Task: estimate the r2SCAN result for CuAuAg4 in C2/m.
Answer: average distance from Cu to its 12 nearest neighbors 2.848 Å